Simulation summary

CrSb<sub>3</sub>S<sub>8</sub> [R-3m], Cr<sub>Sb</sub><sup>0</sup> center, supercell size: 24 atoms, reference: pure elements; r²SCAN+rVV10 (remark: doubtful: it includes the strain energy of another functional's geometry); ΔE<sub>f</sub> -1.80 eV
Mo<sub>2</sub>Co<sub>3</sub>NiSi<sub>6</sub> [Pm]; r2SCAN; crystallographic density D<sub>x</sub> 6.157 g/cm3; avg. NN distance r<sub>NN</sub> 2.326 Å; a 6.599 Å; cell length b 3.811 Å; unit-cell edge length c 6.759 Å; conventional-cell β 109.0 degrees
Sr<sub>2</sub>SbSnAs [P-1], V<sub>Sb</sub><sup>0</sup> center, supercell size: 30 atoms, reference: pure elements; r2SCAN; ΔE<sub>f</sub> 1.66 eV
Au3InBi2 [C2/m], Zn substituting for In, 1 in 6; HSE06 (remark: doubtful); DOS within ~0.4 eV of E<sub>F</sub> 0.285 states/eV per atom
Li<sub>2</sub>TlICl<sub>2</sub> [I-42m]; r2SCAN; harmonic mean of the directional hole effective masses 1.191 mₑ; energy of mixing ΔE<sub>mix</sub> (reference states: Li<sub>2</sub>TlI<sub>3</sub> and Li<sub>2</sub>TlCl<sub>3</sub>, both in space group P-4m2) 1.647 meV/atom
BaCaCo<sub>2</sub>O<sub>5</sub> [P4/mmm]; HSE06; highest spin moment of any atom 2.875 μ_B
CdZn<sub>2</sub>S<sub>3</sub> [Cm], Al<sub>Cd</sub> center (site 2 of 2), substituted fraction x = 1/6; PBEsol; calculated widest band gap in the vicinity of the Fermi level 1.712 eV; calculated gap between the highest occupied and lowest unoccupied levels 0.000 eV
LaAg5Zn7 [C2]; HSE06; calculated band gap E<sub>g</sub> 0.00 eV
antimony oxysulfide [Cmc2<sub>1</sub>]; WC (remark: doubtful: it relaxed to a cell whose proportions differ from the given one's by over 8%); lowest zone-center optical phonon frequency (negative if imaginary) 50.46 1/cm
Te2Se [P63mc], sheet, 2 layers; rVV10; cleavage energy E<sub>cl</sub> 0.51 J/m²
MgCdZn6S8 [P-42m]; GW (G0W0 from r²SCAN); calculated widest band gap in the vicinity of the Fermi level 3.508 eV; calculated gap between the highest occupied and lowest unoccupied levels 3.508 eV
Sc<sub>4</sub>BiS<sub>2</sub> [P2<sub>1</sub>/m], Pb<sub>Bi</sub> center, substituted fraction x = 1/4; r2SCAN; a 3.848 Å; cell length b 12.44 Å; unit-cell edge length c 6.392 Å; doped-site bond distance d<sub>avg</sub>, averaged over the 8 nearest neighbours 3.057 Å; ΔV/V (per-atom volumes) -0.043 %
Ti<sub>3</sub>Sn [Pm-3m], Ga<sub>Sn</sub> center, substituted fraction x = 1/8; rev-vdW-DF2 (remark: doubtful: it includes the strain energy of another functional's geometry); substitution energy E<sub>sub</sub> -0.42 eV
Cs<sub>2</sub>BrClF<sub>12</sub> [R-3]; AM05 (remark: doubtful: it includes the strain energy of another functional's geometry); formation energy from the elements -1.39 eV atom⁻¹
In<sub>5</sub>Ga<sub>3</sub>NAs<sub>7</sub> [R3]; PET-OMat-S (machine-learned potential); V/N 23.4 Å3/atom
Ni<sub>8</sub>In<sub>2</sub>Bi [P4/mmm], V<sub>Ni</sub><sup>0</sup> center (site 3 of 3), supercell size: 44 atoms; r2SCAN; DOS within ~0.4 eV of E<sub>F</sub> 0.936 states/eV per atom